DFT results

* V_O + H near the interface of a-SiO$_{2}$ on a-InGaZnO$_{4}$ (model 2), 1.2 Å into the amorphous InGaZnO4 from interface 1: HSE06 hybrid DFT (remark: one site in one model; the defect moves or rebonds away from this site; a lower state of another sort isn't counted; an unsure charge correction; a lower structure may be missing; the passivant doesn't stay bonded at the defect; its depth differs with its charge; not checked against measurements) binding energy with respect to atomic H (positive = exothermic binding) at E$_{F}$ = E$_{V}$ of amorphous InGaZnO$_{4}$ 5.15 eV, E$_{b}$(H) at E$_{F}$ = midgap of a-InGaZnO$_{4}$ (vs. free H atom, E$_{b}$ > 0 means bound) 3.84 eV, energy required to remove the H atom to a free atom, with the Fermi level at the CBM of amorphous InGaZnO$_{4}$ 2.52 eV
* near-interface V_Ga-H defect at Si$_{3}$N$_{4}$ on the polar faces of Al$_{0.25}$Ga$_{0.75}$N, 3.2 Å into the Al0.25Ga0.75N from interface 1, the metal face, (0001), of Al0.25Ga0.75N against Si3N4: HISS (remark: one site in one model; the defect moves or rebonds away from this site; includes a wider rearrangement of the stack; not checked against measurements) E$_{b}$(H) at constant q = +4 (vs. free H atom, E$_{b}$ > 0 means bound) 4.70 eV, E$_{b}$(H) at constant q = +3 (vs. free H atom, E$_{b}$ > 0 means bound) 4.07 eV, E$_{b}$(H) at constant q = +2 (vs. free H atom, E$_{b}$ > 0 means bound) 4.65 eV, binding energy with respect to free atomic hydrogen (positive if favorable) for a Fermi level at the Al$_{0.25}$Ga$_{0.75}$N valence band edge 4.70 eV
* N on Si's site with added H near the interface of Si3N4 on Si(001), 9.0 Å into the Si from interface 2: HISS (remark: one site in one model; the passivant doesn't stay bonded at the defect; not checked against measurements) E$_{b}$(H) at constant q = 0 (vs. free H atom, E$_{b}$ > 0 means bound) 3.08 eV, binding energy E$_{b}$ with respect to a free H atom (E$_{F}$ at the Si VBM, E$_{b}$ > 0 if bound) 2.94 eV, BE relative to gas-phase atomic H (E$_{F}$ = (E$_{C}$ + E$_{V}$)/2 of Si, positive = favorable binding) 3.08 eV, energy gained on binding a free hydrogen atom when the Fermi level lies at the conduction band minimum of silicon 2.86 eV
* an N vacancy with added H near the interface of SiO2 on GaN(1-100), 0.5 Å into the GaN from interface 1: r2SCAN meta-GGA (remark: one site in one model; includes a wider rearrangement of the stack; the carrier is trapped on other atoms nearby; not checked against measurements) E$_{b}$(H) at constant q = 0 (vs. free H atom, E$_{b}$ > 0 means bound) 2.57 eV, E$_{b}$ vs. free H atom (E$_{F}$ = E$_{c}$ of GaN, > 0 if bound) 2.57 eV
* Si on As's site with added H near the interface of Al2O3 on As-terminated In0.5Ga0.5As(001), 3.8 Å into the In0.5Ga0.5As from interface 1, the upper As-terminated (001) face of In0.5Ga0.5As against Al2O3: HSE06 hybrid DFT (remark: one site in one model; the passivant doesn't stay bonded at the defect; its depth differs with its charge; not checked against measurements) E$_{b}$(H) at constant q = -1 (vs. free H atom, E$_{b}$ > 0 means bound) 1.03 eV
* two-Si-coordinated N dangling bond with extra H near the interface of Si$_{3}$N$_{4}$ and the polar faces of GaN, 4.6 Å into the amorphous Si3N4 from interface 2, the N face, (000-1), of GaN against Si3N4: HISS (remark: one site in one model; a lower structure may be missing; not checked against measurements) binding energy relative to an isolated H atom with the Fermi level at midgap of GaN (positive = bound) 4.51 eV, E$_{b}$ vs. free H atom (E$_{F}$ = E$_{c}$ of GaN, > 0 if bound) 2.49 eV
* substitutional nitrogen (N_O) with additional hydrogen near the a-Al$_{2}$O$_{3}$/a-InGaZnO$_{4}$ heterointerface, 6.5 Å into the amorphous InGaZnO4 from interface 1: HSE06 hybrid DFT (remark: one site in one model; includes a wider rearrangement of the stack; the passivant doesn't stay bonded at the defect; not checked against measurements) E$_{b}$(H) at constant q = +3 (vs. free H atom, E$_{b}$ > 0 means bound) 3.02 eV, E$_{b}$(H) at constant q = +2 (vs. free H atom, E$_{b}$ > 0 means bound) 2.66 eV
* substitutional nitrogen (N_O) with additional hydrogen near the a-Al$_{2}$O$_{3}$/a-InGaZn$_{4}$O$_{7}$ heterointerface, 2.2 Å into the amorphous InGaZn4O7 from interface 1: HSE06 hybrid DFT (remark: one site in one model; includes a wider rearrangement of the stack; the passivant doesn't stay bonded at the defect; its depth differs with its charge; not checked against measurements) E$_{b}$(H) at constant q = +5 (vs. free H atom, E$_{b}$ > 0 means bound) 3.80 eV, E$_{b}$(H) at constant q = +2 (vs. free H atom, E$_{b}$ > 0 means bound) 3.19 eV, E$_{b}$(H) at E$_{F}$ = midgap of a-InGaZn$_{4}$O$_{7}$ (vs. free H atom, E$_{b}$ > 0 means bound) 3.72 eV